Calculated properties

| compound | space group | case | functional | remark | result |
|---|---|---|---|---|---|
| Sr4Sb3 | I-43d | 121Sb Mössbauer parameters | r2SCAN+rVV10 | - | isomeric shift of Sb referred to InSb 0.99 mm/s; Sb quadrupole coupling constant -2.07 mm/s; electric field gradient V_zz at Sb 4.71 ×10²¹ V/m²; EFG asymmetry parameter η at the Sb site 0.00 |
| Hf4C3N | R-3m | - | DFT (r2SCAN) | - | mean atoms-in-molecules (AIM) basin volume for Hf 11.0 Å3; mean atoms-in-molecules (AIM) basin volume for C 13.8 Å3; mean atoms-in-molecules (AIM) basin volume for N 13.0 Å3 |
| La6AsTe3S2 | C2/m | - | r2SCAN+rVV10 | - | resistivity × MFP, worst axis 57.5 ×10⁻¹⁶ Ω m² |
| GaZrPd2 | Fm-3m | - | DFT (r2SCAN) | - | Fermi-level DOS projected onto Pd 4d orbitals (per eV per Pd atom) 0.38; Fermi-level DOS projected onto Zr 4d orbitals (per eV per Zr atom) 1.10; Fermi-level DOS projected onto Ga 4s orbitals (per eV per Ga atom) 0.034; Fermi-level DOS projected onto Ga 4p orbitals (per eV per Ga atom) 0.50 |
| Ta5InS8 | C2/m | - | DFT (r2SCAN) | - | interband part of Im ε(ω) at a photon energy of 3 eV 9.5; interband part of Im ε(ω) at a photon energy of 5 eV 7.7 |
| C14H11ClN2OS | P-1 | - | r2SCAN+rVV10 | - | formation energy from the elements -0.09 eV/atom |
| C8H14F3PS | P-1 | - | r2SCAN+rVV10 | - | mean atoms-in-molecules (AIM) basin volume for C 9.3 Å3; mean atoms-in-molecules (AIM) basin volume for H 6.7 Å3; mean atoms-in-molecules (AIM) basin volume for P 7.0 Å3; mean atoms-in-molecules (AIM) basin volume for S 35.5 Å3; mean atoms-in-molecules (AIM) basin volume for F 15.5 Å3 |
| IrNiTi2 | Fm-3m | - | DFT (r2SCAN) | elastically unstable | second-order elastic constant C11 204 GPa; second-order elastic constant C12 210 GPa; second-order elastic constant C44 81.5 GPa |
| Hg2SiO4 | Fddd | - | hybrid DFT (HSE06) | - | calculated E_gap 2.91 eV |
| LiCSO3F3 | P21/c | - | r2SCAN+rVV10 | - | average electron effective mass 1.30 mₑ |
| Ga2InRh5Y2 | P4/mbm | - | DFT (r2SCAN) | - | electric field gradient V_zz at Ga -4.11 ×10²¹ V/m²; EFG asymmetry parameter η at the Ga site 0.15; magnitude of the Ga quadrupole coupling constant 17.0 MHz; max. NQR freq. (Ga) 8.53 MHz |
| CrSc2B6 | Pbam | - | DFT (r2SCAN) | - | second-order elastic constant C44 198 GPa; second-order elastic constant C55 202 GPa; second-order elastic constant C66 239 GPa |
| Pd4Ni2P3 | Amm2 | - | DFT (r2SCAN) | - | mean atoms-in-molecules (AIM) basin volume for Ni 10.2 Å3; mean atoms-in-molecules (AIM) basin volume for Pd 14.7 Å3; mean atoms-in-molecules (AIM) basin volume for P 13.3 Å3 |
| Y3Ag3Al8 | Immm | - | DFT (r2SCAN) | - | Fermi-level DOS projected onto Y 4d orbitals (per eV per Y atom) 0.70; Fermi-level DOS projected onto Ag 4d orbitals (per eV per Ag atom) 0.068; Fermi-level DOS projected onto Al 3p orbitals (per eV per Al atom) 0.16 |
| gold(III) phosphate | I-4 | - | r2SCAN shifted to the HSE06 gap | - | refractive index at 589 nm (E ⊥ c) 2.30; c-axis refractive index at 589 nm 1.83 |
| WF5 | C2/c | - | r2SCAN+U+rVV10 shifted to the HSE06 gap | - | refractive index n for 589 nm light polarised at 45° to the c axis 1.64; refractive index for 589 nm light polarised parallel to the b-axis 1.72; refractive index for 589 nm light polarised at an angle of 28° to the a-axis 1.76 |
| C26H24N2O4 | P-1 | - | r2SCAN+rVV10 | - | minimum hydrogen–oxygen bond distance d_min 1.06 angstrom; minimum carbon–hydrogen bond distance d_min 1.08 angstrom; minimum carbon–oxygen bond distance d_min 1.23 angstrom; minimum carbon–nitrogen bond distance d_min 1.33 angstrom; C–C nearest-neighbor distance 1.38 angstrom |
| NbSrF6 | C2 | - | hybrid DFT (HSE06) | - | calculated E_gap 2.47 eV |
| La6Sn2Ge | Amm2 | - | DFT (r2SCAN) | - | electric field gradient V_zz at Sn 3.60 ×10²¹ V/m²; EFG asymmetry parameter η at the Sn site 0.94; electric field gradient V_zz at Ge 5.99 ×10²¹ V/m²; EFG asymmetry parameter η at the Ge site 0.18; magnitude of the Ge quadrupole coupling constant 28.4 MHz; max. NQR freq. (Ge) 4.72 MHz |
| TiTl3OF5 | P1 | - | DFT (r2SCAN) | - | calculated smallest direct band-gap energy E_g,dir 3.86 eV; calculated SOC-corrected band gap 3.68 eV |
| ScTa2C2 | C2/c | - | DFT (r2SCAN) | - | second-order elastic constant C46 40.3 GPa |
| AlWV3 | P-1 | - | DFT (r2SCAN) | - | average net Bader charge per V atom 0.33 e; average net Bader charge per W atom -0.96 e; average net Bader charge per Al atom -0.03 e |
| Sn7Au2Ni4 | C2/m | - | DFT (r2SCAN) | metallic, and in good metals electrons carry most of the heat | K/μ 2.27; compressional wave velocity 4.13 km/s; shear-wave speed c_s 2.18 km/s; Debye sound velocity v_D 2.43 km/s; θ_D 270 K; minimum lattice thermal conductivity 0.66 W/m·K |
| C5H5CuN4 | Pca2_1 | - | r2SCAN+rVV10 | - | mean atoms-in-molecules (AIM) basin volume for Cu 13.0 Å3; mean atoms-in-molecules (AIM) basin volume for C 10.1 Å3; mean atoms-in-molecules (AIM) basin volume for N 15.8 Å3; mean atoms-in-molecules (AIM) basin volume for H 4.9 Å3 |
| AuPd4Ba2Sb3 | P-4m2 | - | DFT (r2SCAN) | - | Fermi-level DOS projected onto Ba 5d orbitals (per eV per Ba atom) 0.41; Fermi-level DOS projected onto Pd 4d orbitals (per eV per Pd atom) 0.33; Fermi-level DOS projected onto Au 5d orbitals (per eV per Au atom) 0.094; Fermi-level DOS projected onto Sb 5s orbitals (per eV per Sb atom) 0.036; Fermi-level DOS projected onto Sb 5p orbitals (per eV per Sb atom) 0.59 |
| PaNaOS2 | Cmcm | - | r2SCAN shifted to the HSE06 gap | - | long-wavelength refractive index 2.58; electronic dielectric constant 6.63; refractive index n (λ = 589 nm) 2.98; long-wavelength birefringence 0.641; birefringence Δn at 589 nm 1.103; photon energy at which the direct absorption coefficient reaches 1 μm⁻¹ 1.94 eV |
| Fe6NbTi5 | Immm | - | DFT (r2SCAN) | - | calculated E_gap 0.00 eV |
| NpPaMnO6 | C2/c | - | r2SCAN+U | - | average electron effective mass 12.00 mₑ |
| FeCeLi2H8 | P2/m | - | DFT (r2SCAN) | - | 1s orbital population per H atom (occupied states) 1.3; barycentre of the filled part of the H 1s band referenced to the Fermi energy -3.87 eV |
| Cu4ZrSc3 | P4/mmm | - | DFT (r2SCAN) | - | resistivity × MFP, worst axis 16.0 ×10⁻¹⁶ Ω m²; spin polarization of the current -27 % |
| Au2RbP | Cmcm | - | hybrid DFT (HSE06) | - | calculated smallest direct band-gap energy E_g,dir 1.66 eV; calculated SOC-corrected band gap 1.61 eV; calculated smallest direct gap including spin–orbit coupling (SOC) 1.63 eV |
| YZrCu | Cmcm | - | DFT (r2SCAN) | - | spectral width of the indefinite-permittivity range 0.00 eV; ⟨ε_2^inter⟩ (800–2500 nm) 37 |